{"formula": "Ga₂NAs", "sg": "Cm", "case": "+1% biaxial strain in the (001) plane", "xc": "r2SCAN+D4", "computed band gap E_g [eV]": 0.00}
{"formula": "BaCaZr2O6", "sg": "Cmmm", "xc": "GGA-PBE", "computed band gap E_g [eV]": 3.17}
{"formula": "Pt₄GeSi₃", "sg": "Pm", "case": "+1% biaxial strain in the (010) plane, other dimensions held", "xc": "PW91", "computed band gap E_g [eV]": 0.00}
{"formula": "willemite-II Si3N4", "sg": "I-43d", "case": "-3% biaxial strain in the (110) plane", "xc": "HSE06@PBE", "computed band gap E_g [eV]": 5.30, "experimental value": "unstrained Si3N4 (amorphous): band gap 5.0 eV (298 K)"}